| Crystal | Symmetry | Theory | States at the Fermi level [per eV per atom] |
|---|---|---|---|
| barium calcium telluride Ba₂CaTe₂ | P4/mbm | r2SCAN+rVV10 | 0.14 |
| Hf₅C₄N | Immm | DFT-r2SCAN | 0.14 |
| Sr₂Zn₃ intermetallic | Cmcm | DFT-r2SCAN | 0.81 |
| YW3B4 | Pmm2 | DFT-r2SCAN | 0.31 |